- wurtzite AlN (P63mc), S on N's site next to Zr on Al's site, charge -1, spin 1/2, about C1 symmetry, nucleus: Al with 4 N at 1.86 to 1.96 Å, 2.68 Å from the atom with the most spin: DD-PBE0 on HSE06 geometries (remark: the ground state is unsure) quadrupole coupling eQVzz/h of ²⁷Al -2.59 MHz, net spin on the atom (in its Voronoi cell) 0.041 electrons
- alpha-alumina, Al-site Mo, charge -1, spin 1, about C3 symmetry, nucleus: Al with 6 O at 1.85 to 2.00 Å, 3.57 Å from the atom with the most spin, mean of 3 alike: DD-PBE0 on HSE06 geometries quadrupole coupling eQVzz/h of ²⁷Al -5.80 MHz, net spin on the atom (in its Voronoi cell) 0.003 electrons